DFT results

CdHgSeTe [P3m1, No. 156]
functional: revPBE+D3(BJ)
remark: doubtful
C44: 7.24 GPa
Poisson's ratio (Hill): 0.410
longitudinal sound velocity v_l (polycrystalline): 2.882 km s⁻¹
transverse sound velocity v_t of the polycrystalline aggregate: 1.126 km s⁻¹
elastic-constant Debye temperature T_D: 120.3 K